Relaxed structures from a DFT study of C on O's site next to In on Hf's site in HfO2 (P21/c)

They can include metastable forms and reference structures, such as a clean host or a free molecule. Learned potentials proposed many of the starting structures, and made any amorphous part.

A periodic cell (CHf47InO95, net moment 1 μB), relaxed in HSE06:
144
Lattice="-4.2463 10.3485 -5.2284 4.2463 10.3485 5.2284 11.134 -5.1742 -5.2284" pbc="T T T"
Hf 7.69 7.596 -9.008
O 6.17 6.502 -8.076
O 6.586 3.823 -7.835
O 6.708 9.086 -7.727
O 8.535 1.67 -7.085
O 3.421 6.865 -7.054
Hf 5.062 2.78 -6.763
Hf 5.148 7.944 -6.735
Hf -0.017 7.991 -6.745
In 7.294 5.172 -6.472
Hf 7.33 0.215 -6.324
Hf 2.213 5.396 -6.318
Hf 2.22 10.561 -6.31
Hf 7.348 10.583 -6.316
O 9.044 -0.884 -6.01
O 3.902 4.279 -6.01
C 8.479 6.838 -6.022
O 3.921 9.444 -6.013
O -1.213 9.468 -5.98
O 9.112 9.578 -6.039
O 9.095 4.142 -5.889
O 10.9 -3.832 -5.392
O 5.755 1.312 -5.351
O 10.914 1.319 -5.346
O 0.642 6.51 -5.35
O 11.009 6.494 -5.31
O 0.634 11.673 -5.329
O 5.755 11.696 -5.347
O 10.916 11.697 -5.339
O 5.72 6.533 -5.246
O 6.204 3.811 -5.116
O 1.111 9.023 -5.101
O 6.253 9.064 -5.123
O 8.426 6.437 -4.633
O 8.1 0.933 -4.455
O 2.944 6.054 -4.428
O 2.959 11.239 -4.44
O 8.084 11.272 -4.448
O -2.216 11.232 -4.344
Hf 9.875 4.92 -4.153
Hf 9.763 15.304 -4.175
Hf 9.769 -0.195 -4.133
Hf 4.673 4.979 -4.144
Hf -0.468 10.148 -4.11
Hf 4.659 10.135 -4.148
Hf 9.783 10.16 -4.133
Hf 6.89 2.389 -3.7
Hf 12.052 2.36 -3.695
Hf 12.052 7.535 -3.69
Hf 1.773 7.553 -3.703
Hf 6.872 7.589 -3.724
Hf 1.769 12.726 -3.692
Hf 6.867 12.726 -3.714
Hf 12.026 12.711 -3.716
O 8.599 -1.67 -3.384
O 3.471 3.486 -3.378
O 3.484 8.643 -3.394
O -1.667 8.667 -3.374
O 8.563 8.749 -3.362
O 3.476 13.832 -3.398
O 8.539 13.851 -3.407
O 8.543 3.593 -3.346
O -1.691 13.721 -3.285
O 5.332 1.264 -2.727
O 10.449 1.264 -2.733
O 0.222 6.423 -2.74
O 5.329 6.438 -2.696
O 10.483 6.425 -2.718
O 0.186 11.618 -2.696
O 5.313 11.596 -2.731
O 10.448 11.59 -2.729
O 5.333 16.793 -2.727
O 5.798 -1.252 -2.489
O 0.685 3.919 -2.492
O 5.793 3.924 -2.494
O 10.93 3.906 -2.509
O 0.674 9.093 -2.493
O 5.813 9.074 -2.511
O 10.93 9.075 -2.494
O 0.708 14.295 -2.518
O 5.791 14.27 -2.498
O 7.706 6.779 -1.952
O 2.529 1.689 -1.807
O 7.658 1.692 -1.837
O 12.766 1.739 -1.814
O 2.524 6.871 -1.803
O 12.791 6.873 -1.826
O 7.633 12.022 -1.841
O 2.528 12.054 -1.826
O 2.53 17.222 -1.831
Hf -0.902 2.811 -1.55
Hf 4.232 2.796 -1.521
Hf 9.343 2.822 -1.524
Hf -0.888 7.951 -1.525
Hf 4.239 7.958 -1.518
Hf 9.354 7.975 -1.546
Hf 4.235 13.151 -1.525
Hf -0.845 13.174 -1.419
Hf 1.331 0.209 -1.08
Hf 1.345 5.387 -1.089
Hf 6.455 5.388 -1.088
Hf 11.569 5.402 -1.093
Hf 6.456 10.548 -1.087
Hf 1.371 10.555 -1.084
Hf 1.346 15.75 -1.089
O 13.287 4.299 -0.812
O 8.141 9.411 -0.758
O 3.078 9.468 -0.797
O 3.047 14.636 -0.793
O 3.011 4.238 -0.729
O 8.138 4.264 -0.749
O 4.87 6.476 -0.092
O 10 6.512 -0.119
O 4.904 11.67 -0.121
O 0.217 3.841 0.107
O 5.351 3.837 0.118
O 10.475 3.862 0.104
O 0.311 9.018 0.137
O 5.379 8.998 0.109
O 10.49 9.023 0.12
O 0.248 14.198 0.131
O 5.364 14.187 0.117
O 0.23 19.378 0.091
O 2.068 6.006 0.829
O 7.228 6.106 0.756
O 12.321 6.081 0.767
O 2.136 11.235 0.805
O 7.22 11.243 0.781
O 2.105 16.417 0.775
Hf 3.774 4.914 1.128
Hf 8.913 4.97 1.09
Hf 3.816 10.133 1.089
Hf 8.918 10.128 1.091
Hf 3.807 15.312 1.079
Hf 6.015 7.543 1.531
Hf 11.15 7.558 1.534
Hf 6.031 12.721 1.531
O 2.634 8.625 1.807
O 2.611 13.833 1.819
O 7.713 8.669 1.854
O 4.441 6.434 2.507
O 4.465 11.609 2.489
O 4.937 9.099 2.731
Hf 3.36 7.981 3.698

A periodic cell (CHf47InO95, charge -3), relaxed in HSE06:
144
Lattice="-4.2463 10.3485 -5.2284 4.2463 10.3485 5.2284 11.134 -5.1742 -5.2284" pbc="T T T"
Hf 7.768 7.53 -8.929
O 6.061 6.669 -8.14
C 6.674 3.958 -7.774
O 6.683 9.153 -7.735
O 8.587 1.644 -7.069
O 8.502 6.958 -7.066
O 3.375 6.902 -7.034
Hf 5.152 2.871 -6.781
Hf 5.146 7.946 -6.765
Hf -0.015 7.977 -6.761
Hf 7.343 0.226 -6.331
In 7.397 5.282 -6.339
Hf 2.214 5.391 -6.313
Hf 2.221 10.553 -6.303
Hf 7.341 10.573 -6.32
O 9.047 -0.913 -6.004
O 3.877 4.295 -5.998
O 9.233 4.258 -5.972
O -1.175 9.482 -6.042
O 3.925 9.467 -6.009
O 9.065 9.496 -6.034
O 10.936 -3.848 -5.4
O 0.628 6.511 -5.351
O 5.76 11.672 -5.35
O 5.784 1.285 -5.342
O 10.915 1.326 -5.343
O 5.71 6.527 -5.309
O 10.91 6.511 -5.33
O 0.65 11.683 -5.336
O 10.867 11.688 -5.338
O 1.124 9.013 -5.111
O 6.266 9.022 -5.123
O 6.127 3.753 -4.98
O 8.108 0.912 -4.454
O 8.114 6.044 -4.383
O 2.93 6.05 -4.424
O -2.151 11.226 -4.45
O 2.949 11.214 -4.411
O 8.083 11.226 -4.437
Hf 4.679 10.122 -4.151
Hf 9.792 -0.216 -4.132
Hf 9.812 4.944 -4.126
Hf 4.676 4.964 -4.144
Hf -0.461 10.123 -4.139
Hf 9.807 10.14 -4.135
Hf 9.838 15.309 -4.109
Hf 6.886 2.355 -3.693
Hf 12.04 2.373 -3.699
Hf 1.775 7.542 -3.701
Hf 6.91 7.515 -3.734
Hf 12.027 7.543 -3.697
Hf 1.763 12.716 -3.686
Hf 6.903 12.716 -3.694
Hf 11.955 12.831 -3.646
O 8.542 -1.618 -3.378
O 3.468 3.485 -3.379
O 8.601 3.467 -3.388
O -1.579 8.599 -3.436
O 3.495 8.629 -3.412
O 8.621 8.637 -3.416
O -1.631 13.83 -3.418
O 3.477 13.806 -3.419
O 8.497 13.87 -3.426
O 5.32 1.258 -2.724
O 10.447 1.285 -2.734
O 0.243 6.401 -2.737
O 5.33 6.432 -2.713
O 10.471 6.432 -2.715
O 10.44 11.543 -2.715
O 0.195 11.592 -2.722
O 5.288 11.602 -2.734
O 5.316 16.786 -2.736
O 5.783 -1.241 -2.495
O 0.682 3.904 -2.486
O 10.93 3.916 -2.489
O 0.707 9.085 -2.494
O 5.81 9.097 -2.515
O 10.947 9.064 -2.491
O 0.676 14.266 -2.485
O 5.772 14.274 -2.496
O 5.791 3.92 -2.441
O 7.626 12.029 -1.854
O 2.528 1.708 -1.83
O 7.642 1.699 -1.794
O 12.774 1.712 -1.82
O 2.53 6.884 -1.806
O 7.634 6.889 -1.809
O 12.792 6.862 -1.826
O 2.506 12.06 -1.808
O 2.514 17.242 -1.82
Hf -0.886 2.798 -1.523
Hf 4.232 2.806 -1.516
Hf 9.355 2.805 -1.525
Hf -0.877 7.95 -1.539
Hf 4.247 7.978 -1.535
Hf 9.358 7.97 -1.531
Hf -0.929 13.144 -1.529
Hf 4.228 13.146 -1.53
Hf 1.336 0.207 -1.108
Hf 1.342 5.381 -1.083
Hf 6.455 5.393 -1.082
Hf 11.597 5.389 -1.064
Hf 1.323 10.552 -1.076
Hf 6.47 10.574 -1.11
Hf 1.326 15.754 -1.052
O 3.052 4.295 -0.782
O 8.157 4.294 -0.792
O 13.279 4.27 -0.8
O 3.068 9.485 -0.815
O 8.17 9.462 -0.8
O 3.043 14.64 -0.814
O 4.887 6.508 -0.109
O 9.978 6.498 -0.121
O 4.897 11.678 -0.127
O 0.262 19.366 -0.007
O 5.359 3.845 0.142
O 10.459 3.84 0.108
O 0.236 3.851 0.117
O 5.372 9.009 0.095
O 10.483 9.002 0.111
O 0.235 14.193 0.129
O 5.348 14.188 0.115
O 0.343 9.018 0.152
O 7.196 6.044 0.808
O 2.09 6.056 0.799
O 12.288 6.076 0.791
O 2.097 11.233 0.794
O 7.21 11.234 0.785
O 2.08 16.371 0.783
Hf 3.8 4.957 1.109
Hf 8.917 4.959 1.087
Hf 3.806 10.134 1.069
Hf 8.929 10.142 1.07
Hf 3.765 15.319 1.077
Hf 6.019 7.55 1.524
Hf 11.15 7.553 1.532
Hf 6.027 12.73 1.523
O 2.629 8.64 1.81
O 7.735 8.636 1.802
O 2.615 13.803 1.818
O 4.451 6.435 2.505
O 4.461 11.602 2.472
O 4.945 9.098 2.68
Hf 3.361 7.989 3.7

A periodic cell (CHf47InO95, net moment 1 μB), relaxed in DD-r2SCAN (22% exact exchange):
144
Lattice="-4.2408 10.328 -5.2028 4.2408 10.328 5.2028 11.0645 -5.164 -5.2028" pbc="T T T"
Hf 7.628 7.577 -8.96
O 6.11 6.482 -8.026
O 6.54 3.821 -7.797
O 6.659 9.067 -7.691
O 8.459 1.688 -7.033
O 3.367 6.871 -7.003
Hf 5.023 2.772 -6.731
Hf 5.101 7.926 -6.702
Hf -0.035 7.972 -6.712
In 7.234 5.173 -6.435
Hf 7.275 0.211 -6.294
Hf 2.182 5.381 -6.288
Hf 2.188 10.536 -6.28
Hf 7.295 10.557 -6.287
O 8.997 -0.863 -5.999
O 3.881 4.289 -6
C 8.409 6.849 -5.995
O 3.896 9.444 -6
O -1.21 9.469 -5.97
O 9.069 9.581 -6.032
O 9.042 4.163 -5.887
O 10.825 -3.825 -5.358
O 5.705 1.311 -5.321
O 10.837 1.319 -5.315
O 0.617 6.498 -5.318
O 10.933 6.483 -5.283
O 0.609 11.652 -5.299
O 5.705 11.673 -5.316
O 10.841 11.676 -5.308
O 5.673 6.516 -5.225
O 6.167 3.803 -5.095
O 1.097 9.003 -5.082
O 6.21 9.041 -5.101
O 8.35 6.401 -4.608
O 8.036 0.913 -4.418
O 2.903 6.022 -4.389
O 2.917 11.196 -4.399
O 8.017 11.226 -4.41
O -2.228 11.191 -4.309
Hf 9.707 15.275 -4.153
Hf 9.713 -0.193 -4.113
Hf 9.813 4.915 -4.137
Hf 4.638 4.969 -4.124
Hf -0.475 10.131 -4.092
Hf 4.627 10.117 -4.126
Hf 9.727 10.142 -4.115
Hf 6.842 2.386 -3.683
Hf 11.979 2.359 -3.678
Hf 1.752 7.54 -3.685
Hf 11.981 7.523 -3.673
Hf 6.828 7.574 -3.708
Hf 1.749 12.704 -3.675
Hf 6.822 12.702 -3.697
Hf 11.955 12.69 -3.698
O 8.56 -1.686 -3.386
O 3.458 3.457 -3.38
O -1.651 8.628 -3.379
O 3.471 8.605 -3.395
O 8.526 8.711 -3.365
O 3.464 13.784 -3.398
O 8.504 13.8 -3.411
O 8.501 3.57 -3.346
O -1.682 13.68 -3.283
O 5.291 1.258 -2.71
O 10.383 1.258 -2.715
O 0.206 6.408 -2.721
O 5.289 6.422 -2.682
O 10.417 6.411 -2.704
O 0.173 11.593 -2.68
O 5.272 11.571 -2.712
O 10.382 11.566 -2.711
O 5.291 16.757 -2.709
O 5.769 -1.248 -2.483
O 0.68 3.913 -2.485
O 5.762 3.917 -2.485
O 10.875 3.9 -2.502
O 0.671 9.077 -2.487
O 5.783 9.058 -2.501
O 10.877 9.06 -2.489
O 5.763 14.243 -2.491
O 0.705 14.269 -2.51
O 7.653 6.778 -1.928
O 2.496 1.705 -1.782
O 7.601 1.706 -1.812
O 12.681 1.758 -1.787
O 2.492 6.876 -1.775
O 12.707 6.881 -1.798
O 7.578 12.017 -1.815
O 2.496 12.051 -1.797
O 2.497 17.208 -1.802
Hf -0.899 2.801 -1.541
Hf 4.208 2.787 -1.513
Hf 9.295 2.811 -1.516
Hf -0.888 7.935 -1.519
Hf 4.214 7.939 -1.51
Hf 9.307 7.956 -1.54
Hf 4.212 13.122 -1.516
Hf -0.839 13.145 -1.414
Hf 1.319 0.205 -1.075
Hf 1.331 5.373 -1.083
Hf 6.417 5.372 -1.081
Hf 11.509 5.386 -1.089
Hf 1.36 10.531 -1.08
Hf 6.419 10.524 -1.082
Hf 1.334 15.716 -1.083
O 8.108 4.271 -0.76
O 13.236 4.311 -0.827
O 8.111 9.409 -0.771
O 3.075 9.47 -0.812
O 3.045 14.629 -0.807
O 3.008 4.249 -0.743
O 4.838 6.464 -0.088
O 9.945 6.5 -0.115
O 4.872 11.649 -0.114
O 0.223 3.829 0.103
O 5.331 3.827 0.114
O 10.432 3.851 0.099
O 0.311 8.997 0.128
O 5.359 8.977 0.104
O 10.446 9.002 0.113
O 0.256 14.167 0.125
O 5.345 14.156 0.111
O 0.236 19.337 0.087
O 2.044 5.974 0.843
O 12.249 6.047 0.781
O 7.181 6.073 0.771
O 2.111 11.188 0.821
O 7.172 11.201 0.795
O 2.081 16.361 0.791
Hf 3.759 4.908 1.123
Hf 8.875 4.962 1.086
Hf 3.802 10.114 1.084
Hf 8.878 10.11 1.086
Hf 3.792 15.285 1.075
Hf 5.987 7.53 1.524
Hf 11.097 7.545 1.525
Hf 6.002 12.697 1.523
O 2.641 8.585 1.778
O 7.694 8.631 1.828
O 2.62 13.782 1.792
O 4.42 6.419 2.499
O 4.443 11.583 2.483
O 4.925 9.083 2.713
Hf 3.355 7.961 3.68

A periodic cell (CHf47InO95, charge -3), relaxed in DD-r2SCAN (22% exact exchange):
144
Lattice="-4.2408 10.328 -5.2028 4.2408 10.328 5.2028 11.0645 -5.164 -5.2028" pbc="T T T"
Hf 7.703 7.518 -8.884
O 6.007 6.651 -8.09
C 6.624 3.952 -7.74
O 6.636 9.136 -7.703
O 8.516 1.658 -7.017
O 3.326 6.907 -6.982
O 8.425 6.961 -7.01
Hf 5.111 2.864 -6.749
Hf 5.101 7.93 -6.731
Hf -0.032 7.959 -6.727
Hf 7.288 0.224 -6.3
In 7.339 5.274 -6.304
Hf 2.183 5.378 -6.281
Hf 2.19 10.53 -6.272
Hf 7.287 10.549 -6.289
O 8.999 -0.893 -5.991
O 3.851 4.301 -5.981
O 9.184 4.278 -5.964
O -1.171 9.486 -6.03
O 3.901 9.469 -5.996
O 9.018 9.498 -6.023
O 10.863 -3.838 -5.367
O 5.736 1.289 -5.312
O 10.84 1.326 -5.311
O 0.604 6.501 -5.318
O 5.666 6.514 -5.283
O 10.836 6.501 -5.298
O 0.625 11.662 -5.305
O 5.71 11.652 -5.319
O 10.793 11.668 -5.308
O 1.111 8.994 -5.091
O 6.226 9.002 -5.103
O 6.095 3.752 -4.962
O 8.043 0.893 -4.415
O 2.891 6.02 -4.384
O -2.164 11.188 -4.412
O 2.908 11.173 -4.371
O 8.016 11.184 -4.398
O 8.047 6.013 -4.342
Hf 9.736 -0.211 -4.112
Hf 9.753 4.939 -4.107
Hf 4.645 4.957 -4.123
Hf -0.468 10.107 -4.118
Hf 4.645 10.106 -4.129
Hf 9.75 10.125 -4.115
Hf 9.782 15.281 -4.089
Hf 6.84 2.356 -3.675
Hf 11.969 2.372 -3.68
Hf 1.754 7.531 -3.683
Hf 6.864 7.505 -3.716
Hf 11.956 7.532 -3.68
Hf 1.742 12.696 -3.668
Hf 6.856 12.695 -3.677
Hf 11.89 12.808 -3.632
O 8.502 -1.63 -3.376
O 8.564 3.441 -3.389
O 3.456 3.46 -3.378
O -1.565 8.563 -3.439
O 3.482 8.593 -3.412
O 8.583 8.602 -3.417
O -1.617 13.781 -3.417
O 3.465 13.759 -3.42
O 8.458 13.824 -3.429
O 5.28 1.255 -2.705
O 10.382 1.28 -2.715
O 0.228 6.389 -2.717
O 5.291 6.418 -2.696
O 10.406 6.418 -2.697
O 10.377 11.52 -2.697
O 0.18 11.569 -2.703
O 5.247 11.576 -2.715
O 5.276 16.751 -2.716
O 5.755 -1.236 -2.488
O 0.677 3.9 -2.479
O 10.877 3.91 -2.482
O 10.893 9.049 -2.485
O 0.704 9.071 -2.488
O 5.782 9.081 -2.508
O 0.673 14.24 -2.477
O 5.743 14.248 -2.489
O 5.762 3.914 -2.435
O 2.497 1.726 -1.804
O 7.586 1.717 -1.768
O 12.694 1.729 -1.793
O 2.499 6.89 -1.779
O 7.578 6.897 -1.781
O 12.711 6.869 -1.8
O 7.569 12.025 -1.829
O 2.475 12.058 -1.78
O 2.482 17.229 -1.793
Hf -0.883 2.789 -1.516
Hf 4.209 2.799 -1.507
Hf 9.307 2.797 -1.517
Hf -0.876 7.936 -1.529
Hf 4.224 7.96 -1.527
Hf 9.31 7.953 -1.523
Hf -0.928 13.114 -1.52
Hf 4.204 13.119 -1.522
Hf 1.326 0.205 -1.103
Hf 1.33 5.369 -1.077
Hf 6.419 5.38 -1.077
Hf 11.536 5.376 -1.059
Hf 1.313 10.53 -1.072
Hf 6.434 10.551 -1.105
Hf 1.315 15.72 -1.048
O 3.049 4.308 -0.795
O 8.13 4.307 -0.806
O 13.227 4.283 -0.816
O 3.065 9.487 -0.829
O 8.143 9.464 -0.813
O 3.042 14.635 -0.829
O 4.857 6.498 -0.104
O 9.924 6.489 -0.114
O 4.867 11.658 -0.121
O 0.27 19.326 -0.012
O 0.242 3.84 0.112
O 5.34 3.836 0.136
O 10.414 3.832 0.103
O 0.345 8.995 0.144
O 5.353 8.99 0.09
O 10.44 8.985 0.106
O 0.24 14.163 0.122
O 5.328 14.159 0.111
O 2.068 6.023 0.815
O 7.149 6.012 0.822
O 12.219 6.047 0.804
O 2.076 11.191 0.808
O 7.164 11.193 0.799
O 2.056 16.317 0.799
Hf 3.786 4.95 1.104
Hf 8.879 4.953 1.083
Hf 3.793 10.118 1.064
Hf 8.89 10.126 1.066
Hf 3.753 15.292 1.074
Hf 5.994 7.539 1.516
Hf 11.098 7.541 1.525
Hf 6.001 12.709 1.515
O 2.636 8.602 1.782
O 7.717 8.6 1.776
O 2.623 13.755 1.79
O 4.432 6.42 2.497
O 4.441 11.578 2.465
O 4.935 9.084 2.662
Hf 3.359 7.971 3.681

A periodic cell (CHf47InO95, net moment 1 μB), relaxed in r2SCAN:
144
Lattice="-4.2421 10.3633 -5.2226 4.2421 10.3633 5.2226 11.0983 -5.1817 -5.2226" pbc="T T T"
Hf 7.655 7.602 -9.005
O 6.138 6.507 -8.061
O 6.57 3.833 -7.828
O 6.693 9.097 -7.72
O 8.49 1.696 -7.056
O 3.388 6.896 -7.028
Hf 5.047 2.788 -6.754
Hf -0.023 8.004 -6.737
Hf 5.125 7.961 -6.726
In 7.271 5.204 -6.47
Hf 7.299 0.217 -6.321
Hf 2.196 5.405 -6.314
Hf 2.201 10.578 -6.305
Hf 7.318 10.599 -6.313
O 9.097 9.619 -6.061
O 9.026 -0.864 -6.027
O 3.899 4.306 -6.026
C 8.439 6.888 -5.963
O -1.204 9.504 -5.997
O 3.913 9.478 -6.027
O 9.085 4.183 -5.915
O 10.853 -3.837 -5.385
O 5.723 1.318 -5.343
O 10.868 1.322 -5.338
O 0.623 6.521 -5.342
O 10.963 6.501 -5.302
O 0.614 11.692 -5.321
O 5.722 11.715 -5.338
O 10.871 11.716 -5.332
O 5.687 6.545 -5.247
O 6.195 3.817 -5.113
O 1.11 9.032 -5.1
O 6.235 9.077 -5.119
O 8.374 6.401 -4.588
O 8.061 0.914 -4.432
O 2.918 6.042 -4.404
O 2.93 11.233 -4.413
O 8.043 11.264 -4.424
O -2.227 11.229 -4.324
Hf 9.737 15.322 -4.17
Hf 9.742 -0.198 -4.129
Hf 9.853 4.918 -4.145
Hf 4.66 4.983 -4.139
Hf 4.643 10.148 -4.14
Hf -0.469 10.162 -4.106
Hf 9.756 10.172 -4.131
Hf 6.862 2.39 -3.699
Hf 12.014 2.359 -3.693
Hf 12.012 7.542 -3.688
Hf 1.761 7.561 -3.703
Hf 6.846 7.6 -3.723
Hf 1.754 12.743 -3.689
Hf 6.841 12.741 -3.713
Hf 11.987 12.728 -3.715
O 8.584 -1.693 -3.403
O 3.472 3.47 -3.396
O 8.53 3.573 -3.365
O 3.484 8.633 -3.412
O -1.65 8.654 -3.397
O 8.551 8.738 -3.383
O 3.476 13.827 -3.416
O 8.527 13.848 -3.428
O -1.685 13.722 -3.293
O 5.303 1.262 -2.722
O 10.408 1.26 -2.728
O 0.208 6.429 -2.736
O 5.301 6.443 -2.694
O 10.443 6.429 -2.713
O 0.17 11.632 -2.689
O 5.285 11.61 -2.725
O 10.406 11.604 -2.725
O 5.304 16.813 -2.722
O 5.79 -1.251 -2.491
O 0.69 3.928 -2.495
O 5.784 3.932 -2.493
O 10.911 3.911 -2.507
O 0.681 9.109 -2.496
O 5.803 9.091 -2.51
O 10.911 9.091 -2.497
O 0.713 14.317 -2.517
O 5.783 14.293 -2.499
O 7.667 6.813 -1.922
O 2.506 1.713 -1.786
O 7.621 1.714 -1.814
O 12.715 1.766 -1.79
O 2.502 6.901 -1.78
O 12.74 6.905 -1.803
O 2.505 12.093 -1.801
O 7.599 12.061 -1.819
O 2.505 17.27 -1.805
Hf -0.899 2.817 -1.549
Hf 4.222 2.801 -1.517
Hf 9.32 2.825 -1.52
Hf -0.882 7.965 -1.525
Hf 4.229 7.97 -1.515
Hf 9.332 7.989 -1.543
Hf 4.226 13.171 -1.521
Hf -0.847 13.19 -1.413
Hf 1.322 0.211 -1.083
Hf 1.335 5.397 -1.09
Hf 6.432 5.397 -1.087
Hf 11.535 5.41 -1.093
Hf 1.363 10.57 -1.087
Hf 6.434 10.566 -1.089
Hf 1.336 15.773 -1.091
O 8.13 4.291 -0.77
O 13.267 4.328 -0.834
O 8.133 9.447 -0.78
O 3.084 9.504 -0.819
O 3.053 14.68 -0.815
O 3.014 4.263 -0.747
O 4.845 6.486 -0.09
O 9.964 6.524 -0.116
O 4.88 11.689 -0.118
O 0.225 3.843 0.1
O 5.346 3.839 0.117
O 10.459 3.865 0.102
O 0.323 9.022 0.132
O 5.376 9.006 0.106
O 10.473 9.033 0.115
O 0.256 14.211 0.125
O 5.361 14.204 0.112
O 0.241 19.402 0.088
O 2.049 5.99 0.85
O 7.195 6.088 0.781
O 12.278 6.068 0.787
O 2.116 11.224 0.827
O 7.188 11.238 0.801
O 2.084 16.412 0.798
Hf 3.767 4.917 1.132
Hf 8.895 4.973 1.091
Hf 3.811 10.144 1.089
Hf 8.899 10.14 1.091
Hf 3.802 15.332 1.079
Hf 5.996 7.55 1.528
Hf 11.117 7.566 1.528
Hf 6.013 12.737 1.526
O 2.645 8.612 1.781
O 7.709 8.658 1.829
O 2.622 13.827 1.792
O 4.422 6.439 2.506
O 4.446 11.622 2.488
O 4.937 9.115 2.724
Hf 3.36 7.993 3.695

A periodic cell (CHf47InO95, charge -3), relaxed in r2SCAN:
144
Lattice="-4.2421 10.3633 -5.2226 4.2421 10.3633 5.2226 11.0983 -5.1817 -5.2226" pbc="T T T"
Hf 7.735 7.539 -8.919
O 6.033 6.669 -8.118
C 6.652 3.961 -7.771
O 6.667 9.167 -7.731
O 8.547 1.667 -7.04
O 3.347 6.931 -7.007
O 8.46 6.988 -7.037
Hf 5.133 2.876 -6.774
Hf -0.019 7.991 -6.751
Hf 5.126 7.961 -6.754
Hf 7.313 0.229 -6.326
In 7.36 5.296 -6.329
Hf 2.197 5.401 -6.307
Hf 2.203 10.571 -6.298
Hf 7.312 10.591 -6.315
O -1.167 9.517 -6.055
O 9.029 -0.894 -6.017
O 3.87 4.318 -6.008
O 9.216 4.293 -5.988
O 3.919 9.503 -6.023
O 9.048 9.532 -6.049
O 10.891 -3.851 -5.388
O 5.754 1.294 -5.334
O 10.87 1.331 -5.333
O 0.611 6.524 -5.341
O 5.68 6.538 -5.302
O 10.866 6.524 -5.321
O 0.632 11.703 -5.327
O 5.729 11.693 -5.341
O 10.823 11.711 -5.328
O 1.125 9.024 -5.109
O 6.252 9.032 -5.12
O 6.12 3.763 -4.981
O 8.069 0.894 -4.429
O 2.906 6.039 -4.398
O 8.075 6.035 -4.355
O -2.162 11.224 -4.425
O 2.923 11.211 -4.386
O 8.043 11.221 -4.413
Hf 9.766 -0.217 -4.126
Hf 4.662 4.97 -4.135
Hf 9.785 4.95 -4.119
Hf -0.461 10.137 -4.132
Hf 4.664 10.136 -4.144
Hf 9.781 10.154 -4.129
Hf 9.813 15.33 -4.106
Hf 6.861 2.358 -3.69
Hf 12.001 2.374 -3.696
Hf 6.883 7.527 -3.73
Hf 1.762 7.552 -3.7
Hf 11.988 7.553 -3.695
Hf 1.751 12.735 -3.684
Hf 6.876 12.732 -3.693
Hf 11.918 12.848 -3.646
O -1.569 8.594 -3.452
O 8.527 -1.639 -3.394
O 3.467 3.471 -3.395
O 8.588 3.453 -3.405
O 3.494 8.622 -3.428
O 8.606 8.632 -3.431
O -1.615 13.828 -3.434
O 3.477 13.806 -3.436
O 8.483 13.87 -3.447
O 5.293 1.259 -2.718
O 10.406 1.284 -2.728
O 0.23 6.409 -2.731
O 5.303 6.44 -2.708
O 10.431 6.44 -2.709
O 0.182 11.607 -2.716
O 5.259 11.615 -2.727
O 10.398 11.559 -2.708
O 5.289 16.808 -2.729
O 5.775 -1.239 -2.495
O 0.687 3.913 -2.486
O 10.91 3.925 -2.489
O 0.713 9.102 -2.496
O 5.802 9.113 -2.515
O 10.926 9.081 -2.492
O 0.683 14.29 -2.485
O 5.765 14.297 -2.497
O 5.782 3.93 -2.444
O 2.507 1.732 -1.807
O 7.607 1.725 -1.772
O 12.726 1.736 -1.797
O 2.509 6.915 -1.784
O 7.6 6.922 -1.785
O 12.744 6.894 -1.804
O 2.485 12.1 -1.784
O 7.59 12.067 -1.834
O 2.493 17.289 -1.797
Hf -0.881 2.805 -1.52
Hf 4.223 2.813 -1.512
Hf 9.333 2.812 -1.521
Hf -0.873 7.967 -1.534
Hf 4.237 7.992 -1.531
Hf 9.336 7.986 -1.527
Hf -0.924 13.165 -1.524
Hf 4.219 13.168 -1.526
Hf 1.329 0.21 -1.109
Hf 1.334 5.391 -1.083
Hf 6.434 5.404 -1.082
Hf 11.563 5.4 -1.065
Hf 1.315 10.571 -1.078
Hf 6.448 10.592 -1.111
Hf 1.32 15.779 -1.053
O 3.056 4.323 -0.801
O 8.148 4.322 -0.812
O 13.257 4.298 -0.822
O 3.071 9.52 -0.834
O 8.161 9.497 -0.819
O 3.049 14.685 -0.835
O 4.864 6.521 -0.106
O 9.943 6.513 -0.117
O 4.875 11.698 -0.123
O 0.274 19.393 -0.009
O 5.356 3.849 0.138
O 10.441 3.845 0.104
O 0.247 3.853 0.115
O 0.35 9.025 0.146
O 5.369 9.02 0.092
O 10.467 9.015 0.108
O 0.244 14.212 0.125
O 5.345 14.207 0.113
O 2.073 6.043 0.82
O 7.166 6.032 0.828
O 12.247 6.065 0.811
O 2.08 11.228 0.814
O 7.181 11.232 0.804
O 2.062 16.372 0.805
Hf 3.796 4.963 1.11
Hf 8.899 4.965 1.089
Hf 3.801 10.147 1.07
Hf 8.911 10.156 1.071
Hf 3.761 15.34 1.079
Hf 6.003 7.56 1.52
Hf 11.119 7.562 1.529
Hf 6.01 12.748 1.52
O 2.638 8.631 1.787
O 7.73 8.629 1.78
O 2.625 13.801 1.795
O 4.434 6.442 2.506
O 4.444 11.616 2.473
O 4.946 9.115 2.675
Hf 3.362 8.002 3.697
